First-principles data

At the LDA level, Pb2ZnS3 in Cmcm shows a mean atomic volume of 22 A^3/atom.
According to r²SCAN, ordered HgSe0.75Te0.25 in Pmm2 has a mean atomic volume of 31 A^3/atom.
According to MACE-MPA-0 (machine-learned potential), L12 TiCo3 in Pm-3m (+1.5% biaxial strain in the (001) plane, other dimensions held) has a strain energy of 6.151 meV per atom and a half-trace of the in-plane stress tensor (compression negative) of 5.495 GPa.
According to rVV10, delta-GaSe in P63mc (-2% uniaxial strain along [11-20]) (remark: without LO-TO splitting) has a maximum zone-center phonon frequency (no LO-TO splitting) of 291 1/cm. When unstrained GaSe (ε, P-6m2) is measured, the highest zone-centre phonon is 308 cm⁻¹ (298 K, A1' mode, Raman).
At the AM05+U level, GdScCu2O2Te2 in P4mm shows a magnetization M of 0.9 μB/atom.
At the PBEsol level, MgMnCo4Au2N2 in I4/mmm (remark: without LO-TO splitting) shows a maximum zone-center phonon frequency (no LO-TO splitting) of 623 1/cm.
At the PET-MAD-S 1.6 (machine-learned potential) level, ScCuSi in P63/mmc shows a second-order elastic constant C44 of 71.32 GPa, an isotropic Poisson ratio (VRH) of 0.239, a polycrystalline longitudinal elastic wave velocity v_l of 6.240 km s⁻¹, a polycrystalline shear wave velocity of 3.656 km s⁻¹ and a Debye characteristic temperature from elastic data of 480.9 K.
According to PBEsol, Nb7Cu in P4/mmm (cell parameters taken from Nb7Au) has a lowest optical-branch frequency at the BZ center (negative for an imaginary mode) of 85.66 1/cm.
According to r²SCAN, IrNi in Pm-3m (remark: without LO-TO splitting) has a maximum zone-center phonon frequency (no LO-TO splitting) of 242 1/cm.
According to r2SCAN+D3(BJ), Sb2S3 in P21/c (+1.6% biaxial strain in the (010) plane) has a strain energy of 2.795 meV per atom and a half-trace of the in-plane stress tensor (compression negative) of 1.050 GPa.
According to PBEsol, ordered HgS0.8Te0.2 in I-4m2 has a mean atomic volume of 27 A^3/atom.
According to HSE06, Mg3SSeTe in Imm2 has a theoretical E_g^dir of 2.945 eV.
At the rVV10 level, In3GaSe3S in R3m (+4.5% [1-100]/[0001] shear strain) (remark: without LO-TO splitting) shows a maximum zone-center phonon frequency (no LO-TO splitting) of 255 1/cm.
At the HSE06 level, CaLa2Te3 in P-3m1 (+3.6% shear strain between [0001] and [1-100]) shows a DOS near E_F (about ±0.2 eV) of 0.324 states/eV per atom, a strain energy of 5.681 meV per atom and a shearing stress of 1.536 GPa.
At the r2SCAN+D3(BJ)-ATM level, Cu5Ge in R32 (+2.4% biaxial strain in the (0001) plane) shows a mean atomic volume of 12 A^3/atom.
According to HSE06, Sc2AlN3 in C2/m (+2.25% [010]/[100] shear strain) has a theoretical E_g^dir of 2.423 eV, a strain energy of 2.336 meV per atom and a shearing stress of 3.216 GPa.